Pd4SiSb (space group Pnma) by DFT (r2SCAN) -> modulus of rigidity 26 GPa, elastic modulus (E) 72 GPa
orthorhombic LaRh2Ge (space group Cmcm) by DFT (r2SCAN) -> bulk modulus K 133 GPa